Calculated properties

A (1 0 $\bar{2}$) slab of LaGeS$_3$ (P2$_1$/c) was studied in r2SCAN, where its γ$_{surf}$ equals 0.38 J m⁻². ordered In$_{1.5}$Ga$_{0.5}$O$_3$ (R$\bar{3}$) was studied in HSE06, where its computed energy gap equals 2.99 eV. A (1 0 0) slab of sanbornite (BaSi$_2$O$_5$) was studied in r2SCAN, where its γ$_{surf}$ equals 0.53 J m⁻². ThTc$_2$Al$_{10}$ (Cmcm) was studied in r2SCAN, where its formation energy per atom equals -0.46 eV atom⁻¹.